Computed values

HSE06 predicts that Pt on Si's site in diamond cubic Si in Fd-3m (charge -1, spin 1/2, about C1 symmetry, nucleus: Si with 1 Pt at 2.34 Å and 3 Si at 2.34 to 2.38 Å, 2.34 Å from the atom with the most spin) (remark: not the lowest state that a search found; the ground state is unsure; rough, as it's sensitive to the k-mesh; the isotropic part lacks core polarization) has a ²⁹Si isotropic hf coupling (A_xx + A_yy + A_zz)/3 of -126 MHz and a b(²⁹Si) (A∥ = a + 2b) of -18.9 MHz.